cubic O3Sc2, magnesium–vacancy complex (Mg_{Sc}–V_{O}), in its lowest form at each charge by r²SCAN (remark: not checked against measurements) => relaxation volume ΔV_rel of the +1 charge state, Fermi energy at the valence band edge -0.2 Å3, relaxation volume in charge state +1 with the Fermi level at the conduction band minimum 1.1 Å3, min. slope of formation energy vs. (001) biaxial tensile strain across orientational variants of the defect, q = +1, E_F = VBM -5 meV/%, biaxial strain coefficient of the defect formation energy ((001) plane, tensile positive), highest value over all orientations, charge state +1, Fermi energy at the valence-band edge 9 meV/%, lowest slope of formation energy vs. tensile strain among defect orientations, uniaxial stress along [110], charge +1, Fermi level at the valence band maximum -27 meV/%, upper limit over orientations of the formation energy vs. tensile strain slope, uniaxial stress along [110], charge +1, Fermi energy at the valence band edge 32 meV/%
hydroxylated (110) face of rutile SnO2 with 4.7 terminal OH and 4.7 bridging OH per nm², reaction O-H* + O-Sn(iPr)(NMe2)2* → (O)2Sn(iPr)(NMe2)* + HNMe2 (later ligand exchange; following O-H* + Sn(iPr)(NMe2)3 → O-Sn(iPr)(NMe2)2* + HNMe2; the grafted Sn is bonded to one O of the surface), 1.29 nm² cell by r2SCAN+rVV10 (remark: sensitive to the slab's thickness) => ZPE correction to the reaction energy, with separated products as the final state 0.03 eV
gallium zinc oxide (amorphous, 5 Ga per 1 Zn), O atom (bonded to 1 Ga and 2 Zn at 1.85 to 1.97 Å), defect-free, quenched sample 6 by r²SCAN (remark: such values missed their lab check; a learned potential made the glass; the sign means little, as η is near 1) => electric quadrupole coupling constant C_Q of the O-17 nucleus 4.36 MHz, electric field gradient asymmetry parameter 0.99
monoclinic O2Zr, technetium substitutional on zirconium (Tc_{Zr}), net spin 2 μB at charge -1 and 1 μB at charge -2 by HSE (remark: the spin is unsure) => E(-1/-2) - E_VBM 4.77 eV, E_CBM - E(-1/-2) 0.52 eV
rutile GeO2, niobium substitutional on germanium (Nb_{Ge}), net spin 0 μB at charge +1 and 1 μB at charge 0 by HSE => E(+1/0) - E_VBM 2.88 eV, E_CBM - E(+1/0) 0.89 eV
Nb [Im-3m], substitutional Mo (Nb site) at the 1/2⟨111⟩ dislocation of screw character, Burgers vector 1/2⟨111⟩, line along ⟨111⟩, one defect per 8.5 Å of line by GGA-PBEsol (remark: the same calculation in r2SCAN missed its lab check in other metals; only the best place tried, as it's hardly bound or is repelled) => defect–dislocation binding energy, positive for attraction -0.01 eV
an extra Ni atom in amorphous ZrO2, charge +3, mean over cells' lowest sites by r²SCAN (remark: a learned potential made the glass) => net atomic charge of Ni from Bader analysis 1.42 e, total magnetisation 1 μB
gas-phase insertion NbH3Cp2 + SiCl2 → NbH2(SiHCl2)Cp2 by PBE0-D3(BJ)//ωB97X-D3(BJ) (remark: the same calculation in ωB97M-V missed its lab check on activation energies) => enthalpy barrier at 298 K with respect to the free reactants on the singlet potential energy surface -57.1 kJ mol⁻¹
amorphous oxide with a metal composition of In:Ga:Zn = 3:1:1, O atom (bonded to 2 In, 1 Ga and 1 Zn at 1.86 to 2.17 Å), defect-free, quenched sample 8 by r²SCAN (remark: such values missed their lab check; a learned potential made the glass) => electric quadrupole coupling constant C_Q of the O-17 nucleus 4.20 MHz, electric field gradient asymmetry parameter 0.49
oxygen-deficient Sc-doped rutile TiO2 (2 Ti-site Sc and 1 O vacancy in 8 f.u.), lowest arrangement found, (101) film clamped to the lattice of IrO2, space group P1, the ideal rutile cell's axes by GGA-PBEsol (remark: not checked against measurements; the film keeps a shear from its dopants' order) => cell length a 4.643 Å, lattice parameter b 4.476 Å, cell parameter along the c axis 3.069 Å
clean β-Si3N4(10-10) slab, Cl atom (bonded to Si of the surface) of reacted SiH2Cl2 (split into ClH2Si (on N) and Cl (on Si)), coverage 0.76 per nm² by HSE06 ΔSCF on r2SCAN+rVV10 geometries (remark: not checked against measurements; other products may be lower) => Cl 2p3/2 BE shift (reference: Cl attached to Si in SiH2Cl2 vapor) -1.05 eV
gallium zinc oxide (amorphous, 2 Ga per 1 Zn), O atom (bonded to 2 Ga and 1 Zn; 3.59 Å from the defect) at interstitial H (charge -1; as a hydroxyl; nearest metals Ga at 2.4 Å, Ga at 2.6 Å, Ga at 2.8 Å, Ga at 2.9 Å and Ga at 3.1 Å) by r²SCAN (remark: such values missed their lab check; a learned potential made the glass; metals trap two of the electrons) => electric quadrupole coupling constant C_Q of the O-17 nucleus 5.75 MHz, electric field gradient asymmetry parameter 0.17
α-Al2O3, magnesium–zirconium complex (Mg_{Al}–Zr_{Al}), charge +1, spin 1/2, about C1 symmetry, nucleus: O with 3 Al at 1.86 to 1.95 Å and 1 Mg at 2.10 Å, 2.71 Å from the atom with the most spin by r2SCAN on HSE06 geometries (remark: in a test radical the isotropic part was over 25% off the all-electron value) => isotropic hyperfine interaction with the oxygen-17 nucleus -4.03 MHz, ¹⁷O anisotropic hfi parameter (A∥ − a)/2 -4.87 MHz
reaction Mo(N(CH3)2)4* → Mo(CH3NCH2)(N(CH3)2)3* + H* on Si-terminated Mo5Si3(110) by rev-vdW-DF2 (remark: this method puts whole depositions too far uphill) => ΔE_r (each adsorbed species calculated separately) -0.48 eV
MoF6* + Al* → MoF5* + AlF* on Mo(110) (14.3 Al/nm² precoverage), 1.12 nm² cell by rev-vdW-DF2 (remark: this method missed its lab check on clean surfaces' barriers; an adsorbed state may be short-lived; the path may rise further; only an estimate, as no saddle converged) => E_act vs. separately adsorbed reactants 0.33 eV
wurtzite AlN [P63mc], C on N's site next to O on N's site, charge +1, spin 1/2, about C1 symmetry, nucleus: O with 4 Al at 1.93 to 1.96 Å, part of the defect, 3.13 Å from the atom with the most spin by DD-PBE0 on HSE06 geometries (remark: the sign means little, as η is near 1) => eQV_zz/h at the ¹⁷O nucleus -0.47 MHz